formula & system & method & remark & result \\
\hline
vacuum-separated HfO2 (210) slab containing 5 cation planes and constructed from the antipolar orthorhombic structure (space group Pbca) & indexed on a 10.0 × 5.2 × 5.0 Å cell, bare & r²SCAN+rVV10 & not checked against measurements; the k-mesh can miss a band edge & ionization energy of the surface with the higher vacuum level 5.51 eV; ionization energy of the surface with the lower vacuum level 5.43 eV; E_vac − E_CBM at the surface with the higher vacuum level 1.77 eV; E_EA on the low-vacuum-level side of the slab 1.68 eV; computed VBM–CBM gap (counting any surface states) 3.8 eV \\
otherwise passivated Si(001)-(2×1):Cl surface & reaction SbH3(g) → SbH2* + H* (dissociative adsorption) at the two atoms of one dimer (bare Si and bare Si), 2.36 nm² cell & transition-state theory on HSE06-D3(BJ)//r²SCAN+rVV10 with a ωB97M-V cluster correction & r2SCAN+rVV10 missed its lab check on barriers & log10 of the number of barrier crossings per second per free site from the gas at 1 Torr and 1000 °C 4.3; base-10 logarithm of the forward reaction rate constant (s⁻¹) from the adsorbed complex at 400 °C 7.8; base-10 logarithm of the forward reaction rate constant (s⁻¹) from the adsorbed complex at 600 °C 9.0; base-10 logarithm of the forward reaction rate constant (s⁻¹) from the adsorbed complex at 800 °C 9.7; base-10 logarithm of the forward reaction rate constant (s⁻¹) from the adsorbed complex at 1000 °C 10.2 \\
gas-phase reaction SeH(NH2) → Se + NH3 & - & ωB97M(2)//PBE0-D3(BJ) & not checked against measurements; the products need a change of spin & one-step activation enthalpy at 298 K 157.6 kJ/mol \\
the reaction HCOOH* → HCO* + OH* on Rh(111) precovered with 6.0 Cl per nm² & 1.01 nm² cell & RPBE//rev-vdW-DF2 & the barrier may be too high, as the path starts above the reactants' lowest state; the reactant is unbound in this method, so this means little & reaction barrier measured from the adsorbed reactant 1.41 eV \\
otherwise clean Ge(001)-2×1 with in-plane strain ε∥ = −1.5% & reaction PH2* → PH* + H* (decomposition of an adsorbed fragment; the group's H moves to a surface Ge atom that is two bonds from its site, and its P atom bonds to a surface Ge atom that is two bonds from its site) at the two atoms of one dimer (Ge-PH2 and Ge-H), 2.48 nm² cell & transition-state theory on rev-vdW-DF2//r²SCAN+rVV10 & r2SCAN+rVV10 missed its lab check on barriers; a state with two lone dangling bonds may have a lower, spin-polarized form; its electronic state is in doubt; the path was followed in a higher electronic state & log10[k(300 °C)/s⁻¹] 2.3; log10[k(400 °C)/s⁻¹] 3.9; log10[k(500 °C)/s⁻¹] 5.1 \\
SiF2N(CH3)2 adsorbate on the Co/Si-terminated CoSi(100) facet & - & RPBE//rev-vdW-DF2 & the same calculation in rev-vdW-DF2 missed its lab check & formation energy relative to CH4(g), NH3(g), SiH4(g), HF(g) and H2(g) -1.15 eV \\
gas-phase DEA channel YCl3(PH3) + e⁻ → YCl3⁻ + PH3 & - & r²SCAN-D4//ωB97X-D3(BJ) & not checked against measurements & thermochemical threshold at 0 K -0.75 eV \\
bare monoclinic WO3(001) & ordered monolayer of the carboxylic acid C13H10O2 (R-COOH → RCOO* + H*, R = biphenyl-4-yl, H* on a surface anion), 3.69 molecules per nm², 2 per cell & rev-vdW-DF2 & protons moved, so the layer isn't quite the equation's product & average number of bonds to the surface 1 per molecule; average O–W bond length (molecule–surface) 2.27 angstrom \\
oxygen-deficient Al-doped rutile TiO2 (2 Ti-site Al and 1 O vacancy in 16 f.u.) & lowest arrangement found, (110) film at +2% biaxial strain, space group Cm, the ideal rutile cell's axes a ≤ b & r²SCAN+rVV10 & not checked against measurements; the rutile cell can't hold a distortion that may lower it; for one orientation of the dopants; undoped rutile TiO2 comes out much too soft; includes local shifts around the defects & site-averaged Ti polar displacement δ_a 0.036 angstrom; mean polar off-centring of titanium along the b axis 0.036 angstrom; average c-axis polar displacement of titanium atoms 0.056 angstrom \\
interstitial C at the asymmetric 64° grain boundary (8 -9 1 12)/(3 2 -5 -18) in hcp Ru & site ranked 1 of 106 from the most stable by a learned potential, 0.8 solute atoms per nm² & r²SCAN & - & nearest-neighbor C-Ru distance (shortest) 2.04 angstrom; Q_Bader of solute C -0.80 e; V_Voronoi(C solute) 10.3 Å^3 \\
unimolecular gas-phase decomposition of RhCl(PF3) to RhCl + PF3 & - & B2GP-PLYP-D3(BJ)//ωB97X-D3(BJ) & not checked against measurements; a ground state's spin is unsure & bond dissociation energy (BDE) at 0 K 1.92 eV \\
clean Mo(110) single-crystal surface & ordered monolayer of the thiol C8H18S (R-SH → RS* + ½ H2, R = octyl), 4.09 molecules per nm², 2 per cell & r²SCAN+rVV10 on rev-vdW-DF2 geometries & not checked against measurements & ΔE_rxn per molecule (vs uncoated surface + gas, negative if favourable) -3.27 eV; substrate work function before coating 4.77 eV \\